formula; case; method; remark; minimum activation energy over directions, referenced to bulk diffusion [eV]; activation energy of the triple product sδD_gb minus that of bulk diffusion (easiest direction) [eV]
Si interface diffusion at the Mo(110) ∥ TaN(0001) CSL interface (WC-type TaN, Ta termination); coincidence-site match of 15:14 surface cells, θ = 0.4°, TaN strain 1.4%, -0.7%; DFT-r2SCAN; "this method missed its lab check; an idealized interface; may depend on the cell's width"; -0.07; -0.46
Nb transport along the coincidence interface of Cu(111) with β-Si3N4(0001); coincidence-site match of 9:1 surface cells, θ = 0°, Si3N4 strain -0.3%, -0.3%; RPBE; "the same calculation in r2SCAN missed its lab check; an idealized interface; may depend on the cell's width"; -0.68; -1.25
Ar migration along the Σ5 (310)[001] symmetric tilt grain boundary in fcc Rh; -; DFT-r2SCAN; "this method missed its lab check; may depend on the cell's width"; -0.65; -2.75
Ru interface diffusion at the Rh(111) ∥ TaN(0001) CSL interface (WC-type TaN, Ta termination); coincidence-site match of 16:13 surface cells, θ = 13.9°, TaN strain 1.5%, 1.5%; DFT-r2SCAN; "this method missed its lab check; an idealized interface; not relaxed in its magnetic state"; -0.93; -0.85
Ta diffusion along the coincidence interface of Mo(001) with TiN(001); coincidence-site match of 8:9 surface cells, θ = 45°, TiN strain -0.7%, -0.7%; RPBE; "the same calculation in r2SCAN missed its lab check; an idealized interface; may depend on the cell's width"; -1.45; -1.80